Ba2CaPt7B2 (C2/m), neutral Ca-on-Pt antisite (13-fold site), 36-atom cell / DFT-r2SCAN / maximum atomic displacement in the host lattice: 0.207 Å
Ti4NbGa3 (I4/mcm) / DFT-PBEsol / elastic stiffness constant C13: 74.09 GPa / elastic stiffness constant C33: 243.4 GPa / elastic stiffness constant C44: 45.77 GPa / largest on-site spin moment: 0.194 μ_B / Hill-averaged Poisson ratio: 0.284 / longitudinal sound velocity v_l (polycrystalline): 5.992 km/s
TiFe2In (P4/mmm), (110) slab, 6.4 Å thick / BEEF-vdW (remark: doubtful) / average DOS within approximately ±0.2 eV of the Fermi level: 1.310 states/eV per atom / spin polarisation of the electronic states near the Fermi level: -48.15 % / largest on-site spin moment: 2.000 μ_B
Nb2Co3Sn, (10-10) surface slab, ca. 9 Å thick, in the ordered crystal's own setting, outermost Co sites occupied by Rh / HSE03+SOC / average DOS within approximately ±0.2 eV of the Fermi level: 0.752 states/eV per atom